Simulation summary

[r2SCAN+D3(BJ)-ATM] Br4 Li1 Na1 Sr1 (Cm) (remark: doubtful: the cell and its end members may not have kept one structure): mixing energy relative to Li2SrBr4 and Na2SrBr4 in the C2/m structure = 9.481 meV atom⁻¹